## Cu3BiS4 (space group I-42m), neutral H interstitial, 32-atom cell
r²SCAN+SOC results
electronic density of states near the Fermi level (within about 0.4 eV): 0.542 states/eV per atom

## (110) Sc₂PdAg surface (space group P4/mmm, no. 123), 14.1 Å thick film
vdW-DF3-opt2 results
work function φ: 3.78 eV

## WSTe (space group Pm, no. 6), sheet, 2-layer-thick film
rVV10 results
remark: doubtful
harmonic average of the effective mass of holes over crystal directions: 1.809 m_e

## (11-20) O3-NaTiS₂ surface (space group R-3m, no. 166), 10.4 Å thick film
PBEsol results
electronic density of states near the Fermi level (within about 0.2 eV): 0.446 states/eV per atom

## Ca₂MnWO₆ (space group P2₁/c, no. 14), Oᵢ⁰, 40-atom cell, chemical potentials of the pure elements
r²SCAN+rVV10 results
remark: not the ground state; doubtful: it includes the strain energy of another functional's geometry
defect formation energy: 0.06 eV

## (101) Pt₃Ag₂ surface (space group I4/mmm, no. 139), 8.3 Å thick film
HSE06 results
electronic density of states near the Fermi level (within about 0.2 eV): 0.460 states/eV per atom

## (001) WPtAu surface (space group P4/nmm, no. 129), 12.3 Å thick film
PET-OMat-S (machine-learned potential) results
specific surface energy: 0.68 J m⁻²

## LaPuBr₆ (space group P-3, no. 147)
PET-OMat-S (machine-learned potential) results
VRH shear modulus G: 13.57 GPa
Young's modulus (Voigt–Reuss–Hill average): 34.72 GPa
max. Γ phonon freq. (computed cell): 148.8 cm^-1
mixing energy relative to PuBr₃ and LaBr₃ in the P63/m structure: 2.295 meV atom⁻¹
ν_VRH: 0.279
polycrystalline longitudinal elastic wave velocity v_l: 2.786 km s⁻¹